thoreaulite (Ta2SnO6) was studied in r2SCAN, where its optical dielectric constant equals 5.58, its frequency of the lowest Γ-point optical mode equals 56 1/cm and its highest phonon frequency at Γ with the non-analytical term correction equals 922 1/cm. monoclinic Rh5Sc3Pr4O18 (space group P2_1) was studied in r2SCAN, where its optical dielectric constant equals 7.72, its min. optical phonon freq. equals 39 1/cm, its highest phonon frequency at Γ with the non-analytical term correction equals 705 1/cm, its greatest of the three principal refractive indices equals 2.87 and its maximum principal value of the scandium Born effective charge tensor equals 5.01 e. Within r2SCAN, BaYCuTe3 (space group Cmcm) is found to have an optical dielectric constant of 8.11. Within r2SCAN, NaYHgS3 (space group P21/m) is found to have an optical dielectric constant of 5.46. Within r2SCAN, rhombohedral BaTiO3 (space group R3m) is found to have an optical dielectric constant of 5.25, a frequency of the lowest Γ-point optical mode of 170 1/cm and a highest phonon frequency at Γ with the non-analytical term correction of 708 1/cm. When BaTiO3 (P4mm) is measured, the electronic permittivity is 5.76 (approximate, square of visible refractive index 2.4). Within HSE06, monoclinic ScLa3O6 (space group P2_1/c) is found to have an optical dielectric constant of 4.18, a frequency of the lowest Γ-point optical mode of 59 1/cm and a highest phonon frequency at Γ with the non-analytical term correction of 624 1/cm. monoclinic Mg7H10F4 (space group C2/m) was studied in HSE06, where its optical dielectric constant equals 2.16, its frequency of the lowest Γ-point optical mode equals 46 1/cm and its highest phonon frequency at Γ with the non-analytical term correction equals 1251 1/cm. rhombohedral Sn3CaRb2O8 (space group R-3m) was studied in r2SCAN, where its optical dielectric constant equals 3.04, its frequency of the lowest Γ-point optical mode equals 51 1/cm and its highest phonon frequency at Γ with the non-analytical term correction equals 586 1/cm.